DFT results

Crystal  Symmetry  Case  Functional  Result
C1 Ge2 Si2 Sn1  Imm2  -  PET-MAD-S 1.6 (machine-learned potential)  Debye characteristic temperature from elastic data 439.1 K
Al2 In1 P3  P3m1  point defect Ge_Al (site 2 of 2), 1 out of 8  B3LYP  calculated largest spacing between adjacent energy levels near the Fermi level 0.752 eV; calculated E_LUMO − E_HOMO 0.000 eV